formula, space group, theory, E_f [eV per atom]
Ca6Al7O16F, I-42d, r2SCAN, -3.37
Ag2CrZr2S6, P2/c, r2SCAN, -1.16